Computed values

compound	space group	system	theory	remark	result
Fe3AlGe	-	(10-11)-cut slab, ~8 Å thick, indexed on the ordered crystal's axes, outermost Al replaced by Ga	DFT-r2SCAN	-	D(E) averaged from about 0.2 eV below to about 0.2 eV above EF 0.552 states/eV per atom; spin polarisation of the electronic states near the Fermi level -27.57 %; largest local magnetic moment (spin contribution) 2.834 Bohr magnetons
Ni8N (111)	Fm-3m, No. 225	film thickness 16.4 Å	optPBE-vdW	-	D(E) averaged from about 0.2 eV below to about 0.2 eV above EF 1.467 states/eV per atom; spin polarisation of the electronic states near the Fermi level -43.37 %; largest local magnetic moment (spin contribution) 0.675 Bohr magnetons
Mg4PdZn2	R-3m	(0001) surface, 21.6 Å film	DFT (LDA)	-	D(E) averaged from about 0.2 eV below to about 0.2 eV above EF 0.373 states/eV per atom
NiSn3 (0001)	P6_3/m, No. 176	film thickness 4.0 Å	DFT-r2SCAN	-	D(E) averaged from about 0.2 eV below to about 0.2 eV above EF 1.085 states/eV per atom
Ti2TaRu3 (100)	Cmmm, No. 65	film thickness 8.7 Å	DFT (LDA)	-	D(E) averaged from about 0.2 eV below to about 0.2 eV above EF 0.752 states/eV per atom
NpSi (001)	Cmcm, No. 63	film thickness 17.0 Å	DFT-r2SCAN	-	D(E) averaged from about 0.2 eV below to about 0.2 eV above EF 1.765 states/eV per atom
BaMg2AgZn	I4mm	(100) surface, 9.1 Å film	DFT-r2SCAN	-	D(E) averaged from about 0.2 eV below to about 0.2 eV above EF 0.584 states/eV per atom
Rh2Zn (001)	I4/mmm, No. 139	film thickness 21.9 Å	DFT-PBEsol	-	D(E) averaged from about 0.2 eV below to about 0.2 eV above EF 1.476 states/eV per atom
HfTaS2Se2	C2/m, No. 12	2D sheet, 1L	HSE06+D3(BJ)	-	D(E) averaged from about 0.2 eV below to about 0.2 eV above EF 0.331 states/eV per atom
Ca3PdAl3Ge2 (10-10)	P-62m, No. 189	film thickness 6.0 Å	WC	doubtful	D(E) averaged from about 0.2 eV below to about 0.2 eV above EF 1.041 states/eV per atom
ScZrInGa (110)	P4mm, No. 99	film thickness 8.7 Å	DFT-HSE06	-	D(E) averaged from about 0.2 eV below to about 0.2 eV above EF 0.539 states/eV per atom
Zr2ZnIn (100)	I4/mmm, No. 139	film thickness 4.3 Å	DFT (LDA)	-	D(E) averaged from about 0.2 eV below to about 0.2 eV above EF 1.834 states/eV per atom
Sc2SnN (11-20)	R-3m, No. 166	film thickness 8.2 Å	r2SCAN+D3(BJ)	-	D(E) averaged from about 0.2 eV below to about 0.2 eV above EF 0.482 states/eV per atom
Au2Zn2In (100)	P4/mbm, No. 127	film thickness 11.7 Å	PBEsol+SOC	-	D(E) averaged from about 0.2 eV below to about 0.2 eV above EF 0.332 states/eV per atom
LaPd2Sb2 (100)	P4/nmm, No. 129	film thickness 9.3 Å	DFT-r2SCAN	-	D(E) averaged from about 0.2 eV below to about 0.2 eV above EF 0.514 states/eV per atom
Ti4NbN4	I4/m	-	r2SCAN+rVV10	-	D(E) averaged from about 0.2 eV below to about 0.2 eV above EF 0.441 states/eV per atom